First-principles data

crystal & symmetry & theory & result \\
\hline
Na$_{3}$LiNp$_{2}$S$_{6}$ & C2/m & DFT (r2SCAN) & sizes of spin moments (with spin-orbit coupling, Np) 2.77 μB \\
RaPtPoO$_{6}$ & P312 & DFT (r2SCAN) & energy above hull 0.0 meV/atom; cohesive energy 4.26 eV/atom; density 7.90 g/cm³; formation energy with spin-orbit coupling -1.263 eV/atom \\
Zr$_{8}$C$_{4}$O & P$\bar{4}$m2 & DFT (r2SCAN) & field gradient Vzz (O) 0.68 ×10²¹ V/m²; field gradient's asymmetry (O) 0.00; quadrupole coupling size (O) 0.423 MHz; highest NQR line (O) 0.127 MHz \\
C$_{9}$H$_{15}$NOS & P$\bar{1}$ & r2SCAN+rVV10 & electrons per atom (filled shells, N 2p) 3.2; band centre from the valence band top (filled shells, N 2p) -3.83 eV; electrons per atom (filled shells, S 3p) 3.8; band centre from the valence band top (filled shells, S 3p) -3.23 eV \\